Simulation summary

Task: estimate the BEEF-vdW result for tetragonal Ca4AgAu3Pb8 (I-42m) (remark: doubtful: it includes the strain energy of another functional's geometry).
Answer: alloy formation enthalpy from the P4/nmm parent compounds CaAgPb2 and CaAuPb2 0.415 meV atom⁻¹

Task: estimate the LDA result for Ca4Ag3AuPb8 (I-42m) (remark: doubtful: it includes the strain energy of another functional's geometry).
Answer: alloy formation enthalpy from the P4/nmm parent compounds CaAgPb2 and CaAuPb2 -1.325 meV atom⁻¹

Q: What does r2SCAN+SOC give for tetragonal Ca2AgAuPb4 (P-4m2) (remark: doubtful: it includes the strain energy of another functional's geometry)?
A: The alloy formation enthalpy from the P4/nmm parent compounds CaAgPb2 and CaAuPb2 is -5.476 meV atom⁻¹.